DFT results

Task: estimate the PBEsol result for tetragonal ordered AlAs0.5P0.5 (space group P-4m2).
Answer: computed largest spacing between adjacent energy levels near the Fermi level 1.109 eV and computed energy gap between occupied and unoccupied states 1.109 eV

Q: What does PBEsol give for the (10-10) surface of wurtzite InP (space group P63mc) (10.9 Å film)?
A: The VBM depth below vacuum is 5.16 eV.
As measured, InP (F-43m) has an ionisation energy of 5.7 eV (photoemission threshold).